crystal & system & functional & remark & C_Q(¹⁷O) [MHz] \\
\hline
amorphous InGaZnO4 of low density (4.75 g/cm³) & O atom (bonded to 1 Ga and 2 Zn; 2.71 Å from the defect) at interstitial H (charge -1; as H on metal; nearest metals In at 1.8 Å, Ga at 2.7 Å, Zn at 2.8 Å, Ga at 3.1 Å and In at 3.3 Å) & LAK on r²SCAN geometries & such values missed their lab check; a learned potential made the glass; usually not the lowest form at this charge; the sign means little, as η is near 1 & 4.63 \\